Calculated properties

- OH-terminated m-HfO₂(1̄11) (terminal OH: 2.3 nm⁻², bridging OH: 2.3 nm⁻²), O atom (bonded to H and P; donating an H bond to O; O-P 1.55 Å) of intact adsorbed BuPO3H2, coverage 0.76 × 10¹⁴ cm⁻²: HSE06 ΔSCF on r2SCAN+rVV10 geometries (remark: not checked against measurements; at best metastable, as a reacted form is lower) core-level O 1s binding-energy shift (relative to O bonded to H and P in gaseous BuPO3H2) -2.09 eV
- amorphous In-Zn oxide (In:Zn = 1:2), O atom (neighbours Zn at 1.90 Å (which has 4 O), Zn at 1.91 Å (4 O), Zn at 1.93 Å (3 O); 3.62 Å from the defect) at an O vacancy holding one H (charge -1; as H on metal; the missing O was bonded to 1 In and 3 Zn; nearest metals In at 1.9 Å, Zn at 1.9 Å, Zn at 2.3 Å, Zn at 2.4 Å and Zn at 3.6 Å): LAK ΔSCF on r2SCAN geometries (remark: not checked against measurements; a learned potential made the glass; it may ionize in a larger cell; metals trap two of the electrons, and in HSE06 such forms are almost never as stable as charge +1; without the cell's charged background, about 0.2 eV higher per unit of positive charge) core-level O 1s binding-energy shift (relative to its element's mean in the defect-free film) -1.04 eV
- B1 magnesium oxide, yttrium atom occupying a magnesium lattice site (YMg), charge +1, atom: O with 5 Mg at 2.05 to 2.16 Å and 1 Y at 2.19 Å, 2.2 Å from the defect: HSE06 ΔSCF on r2SCAN geometries (remark: such values missed their lab check) core-level O 1s binding-energy shift (relative to the perfect crystal) 0.63 eV
- SiO₂ on 4H-SiC(0001) and (000-1), O atom (bonded to 2 Si at 1.65 to 1.66 Å with an angle of 121°; 2.8 Å from the defect's centre; 1.0 Å into the amorphous SiO2 from the interface at the Si face (0001) of 4H-SiC) at an O dangling bond (backed by one Si) with F in place of the O (charge 0; 3.3 Å into the amorphous SiO2 from the interface at the Si face (0001) of 4H-SiC) in a stack: PBEsol ΔSCF on HSE06 geometries (remark: atoms' shifts narrowly missed their lab check; one small model of the interface) core-level O 1s binding-energy shift (relative to the mean line inside the amorphous SiO2 without the defect) -0.83 eV, initial-state part of the O 1s shift (relative to the mean line inside the amorphous SiO2 without the defect) -0.11 eV, final-state (screening) part of the O 1s shift (relative to the mean line inside the amorphous SiO2 without the defect) -0.72 eV
- amorphous In-Zn oxide (In:Zn = 1:3), O atom (of a hydroxyl; neighbours Zn at 2.05 Å (which has 4 O), In at 2.21 Å (6 O), Zn at 2.25 Å (5 O); H at 0.989 Å; 0.99 Å from the defect) at interstitial H (charge -1; as a hydroxyl; nearest metals Zn at 2.0 Å, Zn at 2.2 Å, Zn at 2.6 Å, In at 2.6 Å and Zn at 2.7 Å): LAK ΔSCF on r2SCAN geometries (remark: a learned potential made the glass; it may ionize in a larger cell; metals trap two of the electrons, and in HSE06 such forms are almost never as stable as charge +1; without the cell's charged background, about 0.2 eV higher per unit of positive charge) core-level O 1s binding-energy shift (relative to its element's mean in the defect-free film) 0.62 eV
- IGZO (space group P2/m, #10), complex of an aluminum atom occupying a zinc lattice site and a fluorine interstitial defect (Al_Zn–Fᵢ), Ga and Zn ordered in rows, charge 0, atom: O with 1 Al at 1.79 Å, 1 Ga at 1.79 Å, 1 Zn at 2.10 Å and 1 F at 2.30 Å, 1.8 Å from the defect: HSE06 ΔSCF on r2SCAN geometries (remark: such values missed their lab check) core-level O 1s binding-energy shift (relative to the same site in the perfect crystal) -1.14 eV, core-level O 1s binding-energy shift (relative to the mean over O's sites in the perfect crystal) -0.87 eV
- amorphous mixed oxide of indium, gallium and zinc in the atomic proportions 2:1:2, O atom (neighbours Zn at 2.02 Å (which has 3 O), In at 2.19 Å (6 O), In at 2.22 Å (5 O), In at 2.24 Å (6 O); 3.19 Å from the defect) at interstitial H (charge -1; as H on metal; nearest metals Zn at 1.6 Å, Ga at 1.8 Å, In at 3.0 Å, Zn at 3.5 Å and In at 3.5 Å): HSE06 ΔSCF on r2SCAN geometries (remark: not checked against measurements; a learned potential made the glass; usually not the lowest form at this charge; includes a lasting rearrangement of the glass; without the cell's charged background, about 0.2 eV higher per unit of positive charge) core-level O 1s binding-energy shift (relative to its element's mean in the defect-free film) 0.11 eV
- hydroxylated wurtzite ZnO(0001), with 5.6 bridging OH per nm², O atom (in C2H5O3Zn; bonded to H and O; accepting an H bond from O, donating an H bond to O) of the adsorbed product of the step O-ZnEt* + O3 → O-Zn(CH2CH2-OOOH)* (earlier: ZnEt2 binds at O-H and loses Et as C2H6), coverage 0.92 per nm²: r2SCAN ΔSCF on r2SCAN+rVV10 geometries (remark: not checked against measurements; the slab has an unscreened polarization field; the product may have lower forms; less sure, as electrons probably drifted into a level that the hole pulls down) core-level O 1s binding-energy shift (relative to O bonded to O in gaseous O3) -5.84 eV, final-state (screening) part of the O 1s shift (relative to O bonded to O in gaseous O3) -2.34 eV